Computed values

PBEsol ΔSCF on r2SCAN+rVV10 geometries run on bare (0001) surface of α-Al₂O₃, surface Al atom (bonded to 3 O, and to O of the adsorbate; 0.5 Å above the adsorbate-free surface's top heavy atom) beside intact adsorbed CO2, at a coverage of 0.73/nm² finished: core-level Al 2p3/2 binding-energy shift (relative to the substrate's own line) = 1.00 eV